Computed values

Compound, Space group, Case, Functional, Remark, Work function [eV]
cubic VMn2Ga(110), #225, thickness t = 8.1 Å, PBEsol, doubtful, 4.82
tetragonal Sc4PdGa3(110), #123, thickness t = 9.4 Å, HSE12, "doubtful: the k-mesh, or the interpolation on it, may be too coarse", 3.90